Computed values

Sr2CdO3 (P-3m1), (10-10) surface, 6.1 Å thick layer by SCAN+rVV10 (remark: doubtful: the cells may differ in a second way, such as a distortion that only some of them made, so their differences needn't come from the stated change) => calculated energy gap 1.96 eV
Mg2RuH6 (Fm-3m), (111) surface, 3.8 Å film by HSE06 => calculated energy gap 4.85 eV
Ru4FeIr4 (I4/mmm), (110) surface, 11.3 Å thick layer by HSE06 => calculated energy gap 0.00 eV
Sc2CF2 (R-3m), two-dimensional crystal, 3 monolayers by r2SCAN+D3(BJ) => calculated energy gap 1.26 eV